DFT results

At the r²SCAN+rVV10 level, HgCdTe2 (space group I-42d) (temperature: 300) shows a r2SCAN Boltzmann-transport lattice thermal conductivity κ_l along the best-conducting direction at 300 K of 0.64 W/m·K, a direction-averaged phonon thermal conductivity of the isotopically pure crystal at 300 K from the Boltzmann transport equation with r2SCAN of 0.64 W/m·K, a relative weight of four-phonon processes in the scattering of heat-conducting phonons at 300 K (r2SCAN Boltzmann transport) of 42.0 %, a thermal-conductivity-weighted median phonon mean free path at 300 K from r2SCAN BTE calculations of 9.3 nm, an a-axis lattice thermal conductivity at 300 K (r2SCAN, phonon BTE) of 0.63 W/m·K and a r2SCAN lattice thermal conductivity κ_L in the b direction at 300 K from the phonon Boltzmann equation of 0.63 W/m·K.
According to r²SCAN+U, LuVO3 (space group #62) has a formation energy of -3.3 eV atom⁻¹.